gaseous SnCl3(SMe)⁺, doublet, cation of: trichloro(methanethiolato)tin / ωB97X-D3(BJ) / zero-point energy 1.149 eV
gaseous Si(CH2Ph)(OMe)3, name: (benzyl)trimethoxysilane / ωB97X-D3(BJ) / zero-point energy 6.805 eV
gaseous IrCp(PMe3)⁺, doublet, cation of: (cyclopentadienyl)(trimethylphosphine)iridium / ωB97X-D3(BJ) / zero-point energy 5.463 eV
gaseous ReOF2, name: difluorooxorhenium / ωB97X-D3(BJ) / zero-point energy 0.193 eV
gaseous SnF3(OH)⁻, doublet, anion of: trifluoro(hydroxo)tin / ωB97X-D3(BJ) / zero-point energy 0.494 eV / lowest harmonic wavenumber 96 cm-1 / highest harmonic wavenumber 3872 cm-1
gaseous Ta(OH)2⁻, triplet, anion of: dihydroxotantalum / ωB97X-D3(BJ) / zero-point energy 0.633 eV / lowest harmonic wavenumber 93 cm-1 / highest harmonic wavenumber 4014 cm-1
gaseous Zr(SiH3)(OMe)3, name: trimethoxo(silyl)zirconium / ωB97X-D3(BJ) / zero-point energy 4.055 eV
gaseous AsClBr2⁻, doublet, anion of: dibromochloroarsine / ωB97X-D3(BJ) / zero-point energy 0.059 eV
gaseous ZnEt2(PMe3), name: diethyl(trimethylphosphine)zinc / ωB97X-D3(BJ) / zero-point energy 6.646 eV
gaseous GeCl3(OAc)⁺, doublet, cation of: (acetato)trichlorogermane / ωB97X-D3(BJ) / zero-point energy 1.513 eV
gaseous SnMe3(OMe)⁻, doublet, anion of: methoxotrimethyltin / ωB97X-D3(BJ) (remark: the ion is at best metastable) / zero-point energy 3.959 eV
gaseous PdCp(allyl)⁻, doublet, rearranged, anion of: (allyl)(cyclopentadienyl)palladium / ωB97X-D3(BJ) / zero-point energy 4.092 eV
gaseous Si(OtBu), name: (tert-butoxo)silicon / ωB97X-D3(BJ) / zero-point energy 3.446 eV
gaseous Zr(OiPr), name: isopropoxozirconium / ωB97X-D3(BJ) / zero-point energy 2.680 eV
gaseous Rh(chd)⁻, triplet, anion of: (1,3-cyclohexadiene)rhodium / ωB97X-D3(BJ) / zero-point energy 3.336 eV
gaseous SbF2Cl, name: chlorodifluoroantimony / ωB97X-D3(BJ) / zero-point energy 0.141 eV
gaseous TaO2H, name: hydridodioxotantalum / ωB97X-D3(BJ) / zero-point energy 0.331 eV
gaseous HfEt(NMe2)⁻, doublet, anion of: (dimethylamido)(ethyl)hafnium / ωB97X-D3(BJ) (remark: more diffuse functions might bind the anion more) / zero-point energy 3.878 eV
gaseous ZrCp(NMe2)2⁺, singlet, cation of: (cyclopentadienyl)bis(dimethylamido)zirconium / ωB97X-D3(BJ) / zero-point energy 6.831 eV
gaseous SnH2(NHMe2)⁺, doublet, cation of: (dimethylamine)dihydridotin / ωB97X-D3(BJ) / zero-point energy 2.971 eV
gaseous CCl4, name: carbon tetrachloride / ωB97X-D3(BJ) / zero-point energy 0.273 eV / lowest harmonic wavenumber 223 cm-1 / highest harmonic wavenumber 835 cm-1
gaseous Ru(allyl)2(CO), name: bis(allyl)(carbonyl)ruthenium / ωB97X-D3(BJ) / zero-point energy 4.119 eV
gaseous GaCl3(OMe2)⁺, doublet, cation of: trichloro(dimethyl ether)gallium / ωB97X-D3(BJ) / zero-point energy 2.356 eV
gaseous AsFBr⁻, singlet, anion of: bromofluoroarsenic / ωB97X-D3(BJ) (remark: a ground state's spin is unsure) / zero-point energy 0.061 eV